Computed values

crystal, space group, functional, mean bond length at the C site for 4-fold coordination [Å]
Si8GeCSn6, Amm2, DFT-PBE, 2.156